CsLiH2O2 (Pm) by DFT (PBE) -> conduction-band effective mass 0.51 mₑ
WMoTe<sub>4</sub> (Pmmn), +1.5% uniaxial strain along [001] by rVV10 (remark: doubtful) -> conduction-band effective mass 0.60 mₑ
eitelite Na<sub>2</sub>MgC<sub>2</sub>O<sub>6</sub> by DFT (PBEsol) -> conduction-band effective mass 1.14 mₑ
Si<sub>5</sub>GeN<sub>8</sub> (Pm), -0.75% biaxial strain in the (001) plane by GFN1-xTB (tight binding) -> conduction-band effective mass 0.85 mₑ
Mg<sub>5</sub>ZnO<sub>6</sub> (C2/m), +1.5% shear strain between [001] and [010] by DFT (PBE) -> conduction-band effective mass 0.33 mₑ
Li2TaNbO6 (R3), +4.5% uniaxial strain along [1-100], other dimensions held by DFT (PBE) -> conduction-band effective mass 0.87 mₑ
LuZn<sub>3</sub>PAs<sub>2</sub> (P-6m2), -0.5% uniaxial strain along [0001] by PBEsol+U -> conduction-band effective mass 0.11 mₑ
HfZr3O8 (Amm2), -0.5% biaxial strain in the (010) plane by DFT (r2SCAN) -> conduction-band effective mass 0.86 mₑ
ScAlO<sub>3</sub> (R3c) by DFT (PBEsol) (remark: doubtful) -> conduction-band effective mass 6.15 mₑ
MgSc<sub>2</sub>HfO<sub>6</sub> (Imm2) by DFT (PBE) -> conduction-band effective mass 0.93 mₑ
GaAlN<sub>2</sub> (P3m1), +0.8% biaxial strain in the (0001) plane by DFT (LDA) -> conduction-band effective mass 0.25 mₑ
CaPbTi<sub>2</sub>O<sub>6</sub> (P4mm), at 10 GPa by GLLB-SC (remark: doubtful) -> conduction-band effective mass 0.82 mₑ
Se (P3121), +3% biaxial strain in the (0001) plane by DFT (LDA) -> conduction-band effective mass 0.13 mₑ
rock-salt CsF (Fm-3m) by PBE+D3 -> conduction-band effective mass 0.42 mₑ
Ga<sub>4</sub>AlP<sub>5</sub> (I-4) by DFT (PBEsol) (remark: doubtful) -> conduction-band effective mass 0.36 mₑ
B4PSb3 (Amm2) by PBEsol+D3 (remark: doubtful) -> conduction-band effective mass 0.33 mₑ
Li<sub>3</sub>PO<sub>4</sub> (Pmn2<sub>1</sub>), on the lattice of Li3VO4 by DFT (PBE) -> conduction-band effective mass 0.61 mₑ
CuAlTe<sub>2</sub>, nanosheet, +3% uniaxial strain in its plane, at right angles to a shortest lattice vector by DFT (PBEsol) -> conduction-band effective mass 0.20 mₑ
Mg5ZnTe6 (P31m) by DFT (PBEsol) -> conduction-band effective mass 0.16 mₑ
ScGa<sub>2</sub>BP<sub>4</sub> (Pm) by DFT (PBEsol) -> conduction-band effective mass 0.47 mₑ
cubic perovskite KPbCl<sub>3</sub> by WC -> conduction-band effective mass 0.26 mₑ
rutile SnO2 (P42/mnm), +0.75% biaxial strain in the (110) plane by DFT (LDA) -> conduction-band effective mass 0.17 mₑ [measured: unstrained SnO2 (P42/mnm): electron mass = 0.3 m_e (density-of-states)]
GeSi2N4 (Pm), at 1.5 GPa by DFT (PBEsol) -> conduction-band effective mass 0.42 mₑ
Sr<sub>2</sub>GaTaO<sub>6</sub> (I4/m), +0.5% biaxial strain in the (001) plane by DFT (PBE) -> conduction-band effective mass 1.39 mₑ